Relaxed structures from a DFT study of gaseous ScCp2(SiH3); name: bis(cyclopentadienyl)(silyl)scandium

They can include metastable forms and fragments. An ion may have rearranged or come apart. Learned potentials proposed many of the starting structures.

The neutral form of ScCp2(SiH3) (10 C, 13 H, 1 Sc and 1 Si atoms, singlet), relaxed in ωB97X-D3(BJ):
25
pbc="F F F"
Sc -0.018 -0.059 0.005
C 2.3 0.315 0.636
C 1.83 -0.763 1.428
C 1.548 -1.853 0.565
C 1.842 -1.447 -0.761
C 2.309 -0.109 -0.718
H 2.604 1.296 1.002
H 1.707 -0.755 2.513
H 1.157 -2.828 0.857
H 1.711 -2.059 -1.655
H 2.619 0.492 -1.575
C -2.138 1.121 -0.251
C -1.722 1.303 1.093
C -0.525 2.062 1.088
C -0.198 2.353 -0.262
C -1.194 1.773 -1.087
H -3.031 0.592 -0.581
H -2.232 0.91 1.974
H 0.047 2.367 1.966
H 0.67 2.919 -0.603
H -1.227 1.808 -2.177
Si -1.689 -2.039 -0.724
H -2.882 -2.186 0.183
H -1.164 -3.442 -0.854
H -2.323 -1.772 -2.064

The cation of ScCp2(SiH3) (10 C, 13 H, 1 Sc and 1 Si atoms, charge +1, doublet), relaxed in ωB97X-D3(BJ):
25
pbc="F F F"
Sc -0.116 -0.022 0.14
C -1.458 1.938 -0.296
C -0.409 1.923 -1.258
C 0.819 2.07 -0.566
C 0.532 2.184 0.821
C -0.873 2.102 0.987
H -2.527 1.884 -0.509
H -0.53 1.846 -2.34
H 1.81 2.108 -1.02
H 1.263 2.329 1.617
H -1.413 2.169 1.934
C 0.277 -2.234 1.011
C 0.823 -2.201 -0.303
C 1.893 -1.266 -0.308
C 2.012 -0.729 0.999
C 1.012 -1.324 1.813
H -0.54 -2.873 1.35
H 0.525 -2.834 -1.14
H 2.526 -1.02 -1.162
H 2.752 0.002 1.324
H 0.85 -1.128 2.875
Si -2.031 -1.146 -1.591
H -2.073 -2.583 -1.921
H -2.189 -0.928 -0.101
H -2.933 -0.266 -2.357

The anion of ScCp2(SiH3) (10 C, 13 H, 1 Sc and 1 Si atoms, charge -1, doublet), relaxed in ωB97X-D3(BJ):
25
pbc="F F F"
Sc -0.036 -0.075 -0.028
C 2.31 0.347 0.56
C 1.879 -0.69 1.434
C 1.644 -1.844 0.643
C 1.923 -1.524 -0.705
C 2.335 -0.168 -0.767
H 2.575 1.364 0.856
H 1.767 -0.617 2.517
H 1.255 -2.799 1
H 1.786 -2.193 -1.556
H 2.632 0.375 -1.665
C -2.135 1.201 -0.234
C -1.732 1.343 1.122
C -0.536 2.103 1.139
C -0.2 2.43 -0.197
C -1.185 1.873 -1.053
H -3.015 0.661 -0.586
H -2.249 0.936 1.992
H 0.048 2.357 2.026
H 0.687 2.98 -0.517
H -1.214 1.954 -2.14
Si -1.767 -2.142 -0.804
H -3.006 -2.331 0.06
H -1.322 -3.591 -0.943
H -2.444 -1.951 -2.155

The neutral form of ScCp(SiH3) (5 C, 8 H, 1 Sc and 1 Si atoms, doublet), relaxed in ωB97X-D3(BJ):
15
pbc="F F F"
Sc -0.137 -0.381 0.35
C 1.379 1.493 -0.192
C 1.52 0.509 -1.202
C 0.271 0.38 -1.874
C -0.645 1.293 -1.268
C 0.047 1.977 -0.227
H 2.158 1.814 0.501
H 2.433 -0.043 -1.433
H 0.066 -0.263 -2.731
H -1.675 1.475 -1.58
H -0.369 2.751 0.42
Si -1.094 -2.405 2.025
H -2.146 -3.285 1.408
H -0.064 -3.386 2.51
H -1.744 -1.929 3.295

The cation of ScCp(SiH3) (5 C, 8 H, 1 Sc and 1 Si atoms, charge +1, singlet), relaxed in ωB97X-D3(BJ):
15
pbc="F F F"
Sc 0.161 0.327 1.291
C -0.036 -0.122 -1.019
C -0.594 1.165 -0.785
C 0.444 2.029 -0.348
C 1.649 1.277 -0.305
C 1.351 -0.049 -0.714
H -0.565 -0.993 -1.405
H -1.643 1.437 -0.923
H 0.339 3.088 -0.102
H 2.633 1.659 -0.022
H 2.063 -0.875 -0.788
Si -1.245 -1.908 1.292
H -2.512 -1.693 0.538
H -0.464 -2.981 0.616
H -1.583 -2.362 2.673

The anion of ScCp(SiH3) (5 C, 8 H, 1 Sc and 1 Si atoms, charge -1, triplet), relaxed in ωB97X-D3(BJ):
15
pbc="F F F"
Sc 0.731 -0.031 1.083
C 1.404 1.752 -0.576
C 1.48 0.501 -1.234
C 0.171 -0.054 -1.281
C -0.715 0.866 -0.649
C 0.054 1.983 -0.216
H 2.248 2.403 -0.342
H 2.39 0.037 -1.62
H -0.112 -1.012 -1.721
H -1.791 0.734 -0.525
H -0.324 2.857 0.317
Si -1.027 -2.12 1.63
H -2.038 -2.326 0.514
H -0.51 -3.539 1.79
H -1.959 -2.051 2.828
